Calculated properties

PET-OMat-S (machine-learned potential) run on PtNi3GeSi3 (Pm) finished: G_Hill = 59.47 GPa, VRH Young's modulus = 158.4 GPa
rigid-ion Morse (force field) run on Mg2Co3O5 (I-4m2) finished: G_Hill = 31.68 GPa, VRH Young's modulus = 87.33 GPa, C11 = 183.5 GPa, C12 = 63.72 GPa, C13 = 111.8 GPa, C33 = 135.1 GPa